When Y4ZrIr5 (P4/mmm) is calculated with r2SCAN, the minimum zirconium–iridium bond distance d_min is 2.81 Å and the minimum yttrium–iridium bond distance d_min is 2.93 Å. When Cs3Ca2CdF9 (P-3m1) is calculated with r2SCAN, the minimum cadmium–fluorine bond distance d_min is 2.24 Å, the minimum calcium–fluorine bond distance d_min is 2.25 Å and the minimum cesium–fluorine bond distance d_min is 3.17 Å.